DFT results

B2Ba3O12Ti3 (space group P-62m, no. 189) was studied in r2SCAN, averaged at 300 K, where its direction-averaged hole mass equals 5.44 m_0.
Within r2SCAN, averaged at 300 K, HgO4Si2 (space group R-3m, no. 166) is found to have a direction-averaged hole mass of 0.97 m_0.
3R-Cl2Zr was studied in r2SCAN+rVV10, averaged at 300 K, where its direction-averaged hole mass equals 0.701 m_0.
Zr3I4Br2 (space group Cm) was studied in r2SCAN, averaged at 300 K, where its direction-averaged hole mass equals 0.66 m_0.
rhombohedral AgBiSe2 (space group R-3m, no. 166) was studied in r2SCAN, averaged at 300 K, where its direction-averaged hole mass equals 0.288 m_0.
Within r2SCAN, averaged at 300 K, Cd3AsSeCl (space group Cm) is found to have a direction-averaged hole mass of 0.45 m_0.
Within r2SCAN+rVV10, averaged at 300 K, Al5C6Lu3 (space group P31m, no. 157) is found to have a direction-averaged hole mass of 0.59 m_0.
Within r2SCAN+rVV10, averaged at 300 K, BrCrSe (space group Pmmn, no. 59) is found to have a direction-averaged hole mass of 0.23 m_0.
ZnWO4 (space group P2/c) was studied in r2SCAN, averaged at 300 K, where its direction-averaged hole mass equals 2.17 m_0.
CdCrS2 (space group I212121, no. 24) was studied in r2SCAN, averaged at 300 K, where its direction-averaged hole mass equals 0.86 m_0.
Sr2ZnTeO6 (space group I4/m) was studied in r2SCAN, averaged at 300 K, where its direction-averaged hole mass equals 2.189 m_0.
Within r2SCAN, averaged at 300 K, FeLa2O6Pd (space group C2/m, no. 12) is found to have a direction-averaged hole mass of 0.89 m_0.
Within r2SCAN, averaged at 300 K, LuSbO4 (space group I41/a) is found to have a direction-averaged hole mass of 5.54 m_0.
Within r2SCAN, averaged at 300 K, Ge5Li4O12 (space group C2/c, no. 15) is found to have a direction-averaged hole mass of 2.87 m_0.
Within a calculation of effective masses (r2SCAN on HSE06's structure, without spin-orbit coupling), CdSb2O6 (space group P-31m) is found to have a direction-averaged hole mass of 4.69 m_0, an electron DOS mass of 0.27 m_0, an electron effective mass in the lightest direction of 0.26 m_0, a heaviest principal electron mass of 0.31 m_0, a CB to CB+1 separation ΔE at the CBM k-point of 4.27 eV and a density of states effective mass of holes mdh of 13.10 m_0.
HgSe4Zn3 (space group I-42m, no. 121) was studied in r2SCAN, averaged at 300 K, where its direction-averaged hole mass equals 0.63 m_0.